{"formula": "ZrO₂ (polar orthorhombic, No. 29) doped with Ga and Ta on 3.12% and 3.12% of the cation sites respectively", "case": "fully relaxed, one Zr₃₀GaTaO₆₄ SQS, uniform switching through the tetragonal P4_2/nmc structure", "xc": "DFT-LDA", "remark": "the same calculation in r2SCAN+rVV10 missed its lab check; real films switch at far lower fields", "ideal coercive field from the steepest point of the switching energy profile, forward [MV/cm]": 8.1, "backward-switching intrinsic Ec, from the steepest gradient of the energy–polarization path [MV/cm]": 8.8}
{"formula": "wz-AlN with a cation-site Gd concentration of 33.3%", "case": "zero stress, single Al₃₂Gd₁₆N₄₈ SQS, homogeneous polarization switching via the nonpolar h-BN-like phase", "xc": "GGA-PBEsol", "remark": "the same calculation in r2SCAN+rVV10 missed its lab check; real films switch at far lower fields", "ideal coercive field from the steepest point of the switching energy profile, forward [MV/cm]": 22.6, "backward-switching intrinsic Ec, from the steepest gradient of the energy–polarization path [MV/cm]": 24.5}
{"formula": "wz-GaN with a cation-site Gd concentration of 8.33%", "case": "uniform switching path through layered-hexagonal, (0001) film, ε_biax = -2%, one quasirandom Ga₄₄Gd₄N₄₈ cell", "xc": "DFT-LDA", "remark": "the same calculation in r2SCAN+rVV10 missed its lab check; real films switch at far lower fields", "ideal coercive field from the steepest point of the switching energy profile, forward [MV/cm]": 52.5, "backward-switching intrinsic Ec, from the steepest gradient of the energy–polarization path [MV/cm]": 53.7}
{"formula": "Ge-doped, O-deficient polar orthorhombic Pca2_1 Hf₀.₅Zr₀.₅O₂ with Ge on 3.12% of cation sites and uncompensated vacancies on 3.12% of O sites", "case": "stress-free, one Zr₁₆Hf₁₅GeO₆₂ SQS, homogeneous ferroelectric reversal, oxygen shifting across the cation planes via the Pbcm phase", "xc": "r2SCAN+rVV10", "remark": "this method missed its lab check; real films switch at far lower fields", "ideal coercive field from the steepest point of the switching energy profile, forward [MV/cm]": 13.3, "backward-switching intrinsic Ec, from the steepest gradient of the energy–polarization path [MV/cm]": 13.5}
{"formula": "polar o-Hf₀.₅Zr₀.₅O₂ with 3.12% of the cations replaced by Be and 1.56% of the O sites left vacant as compensation", "case": "fully relaxed, one Zr₁₆Hf₁₅BeO₆₃ SQS, uniform switching through the tetragonal P4_2/nmc structure", "xc": "DFT-LDA", "remark": "the same calculation in r2SCAN+rVV10 missed its lab check; real films switch at far lower fields", "ideal coercive field from the steepest point of the switching energy profile, forward [MV/cm]": 12.3, "backward-switching intrinsic Ec, from the steepest gradient of the energy–polarization path [MV/cm]": 9.3}
{"formula": "polar orthorhombic (Pca21) HfO2 with B on 6.25% of the cation sites and compensating vacancies on 1.56% of the O sites", "case": "stress-free, one quasi-random Hf30B2O63 cell, uniform polarization reversal with oxygen crossing the cation planes, through Pbcm", "xc": "DFT-LDA", "remark": "the same calculation in r2SCAN+rVV10 missed its lab check; real films switch at far lower fields", "ideal coercive field from the steepest point of the switching energy profile, forward [MV/cm]": 41.3, "backward-switching intrinsic Ec, from the steepest gradient of the energy–polarization path [MV/cm]": 25.2}
{"formula": "Hf₀.₅Zr₀.₅O₂ (polar orthorhombic, No. 29) doped with Lu and Ta on 12.5% and 12.5% of the cation sites respectively", "case": "stress-free, one Hf₁₂Zr₁₂Lu₄Ta₄O₆₄ SQS, homogeneous ferroelectric reversal, oxygen shifting across the cation planes via the Pbcm phase", "xc": "r2SCAN meta-GGA", "remark": "the same calculation in r2SCAN+rVV10 missed its lab check; real films switch at far lower fields", "ideal coercive field from the steepest point of the switching energy profile, forward [MV/cm]": 17.2, "backward-switching intrinsic Ec, from the steepest gradient of the energy–polarization path [MV/cm]": 17.7}
{"formula": "wurtzite-type AlN with calcium substituted on 8.33% and silicon on 8.33% of the cation sites", "case": "uniform switching path through layered-hexagonal, (0001) film, ε_biax = +1%, one quasirandom Al₄₀Ca₄Si₄N₄₈ cell", "xc": "DFT-LDA", "remark": "the same calculation in r2SCAN+rVV10 missed its lab check; real films switch at far lower fields", "ideal coercive field from the steepest point of the switching energy profile, forward [MV/cm]": 34.1, "backward-switching intrinsic Ec, from the steepest gradient of the energy–polarization path [MV/cm]": 34.4}
{"formula": "Te-doped polar orthorhombic Hf₀.₅Zr₀.₅O₂ (Pca2₁) with Te on 6.25% of cation sites", "case": "stress-free, one Hf₁₅Zr₁₅Te₂O₆₄ SQS, homogeneous ferroelectric reversal, oxygen shifting across the cation planes via the Pbcm phase", "xc": "GGA-PBEsol", "remark": "the same calculation in r2SCAN+rVV10 missed its lab check; real films switch at far lower fields", "ideal coercive field from the steepest point of the switching energy profile, forward [MV/cm]": 17.0, "backward-switching intrinsic Ec, from the steepest gradient of the energy–polarization path [MV/cm]": 17.1}
{"formula": "aluminum- and yttrium-doped Pca2_1 ZrO₂ with the two dopants on 3.12% and 3.12% of the cation sites respectively and 1.56% of the O sites vacant for charge compensation", "case": "σ = 0, one Zr₃₀AlYO₆₃ SQS supercell, coherent polarization reversal with polar/spacer layer exchange", "xc": "DFT-LDA", "remark": "the same calculation in r2SCAN+rVV10 missed its lab check; real films switch at far lower fields", "ideal coercive field from the steepest point of the switching energy profile, forward [MV/cm]": 8.7, "backward-switching intrinsic Ec, from the steepest gradient of the energy–polarization path [MV/cm]": 6.2}
{"formula": "HfO₂ (polar orthorhombic, No. 29) doped with In and Nb on 12.5% and 12.5% of the cation sites respectively", "case": "stress-free, one Hf₂₄In₄Nb₄O₆₄ SQS, homogeneous ferroelectric reversal, oxygen shifting across the cation planes via the Pbcm phase", "xc": "GGA-PBEsol", "remark": "the same calculation in r2SCAN+rVV10 missed its lab check; real films switch at far lower fields", "ideal coercive field from the steepest point of the switching energy profile, forward [MV/cm]": 18.0, "backward-switching intrinsic Ec, from the steepest gradient of the energy–polarization path [MV/cm]": 16.5}
{"formula": "wurtzite-type AlN with magnesium substituted on 16.7% and zirconium on 16.7% of the cation sites", "case": "zero stress, single Al₃₂Mg₈Zr₈N₄₈ SQS, homogeneous polarization switching via the nonpolar h-BN-like phase", "xc": "DFT-LDA", "remark": "the same calculation in r2SCAN+rVV10 missed its lab check; real films switch at far lower fields", "ideal coercive field from the steepest point of the switching energy profile, forward [MV/cm]": 12.1, "backward-switching intrinsic Ec, from the steepest gradient of the energy–polarization path [MV/cm]": 11.6}